compound, symmetry, case, method, metastable E(+/0) - E_VBM [eV], metastable E_CBM - E(+/0) [eV], metastable E(0/-) - E_VBM [eV], metastable E_CBM - E(0/-) [eV]
o-hafnium oxide, Pca21, Si–H complex (Si(Hf)–H(i)), HSE, 4.91, 1.18, 2.44, 3.65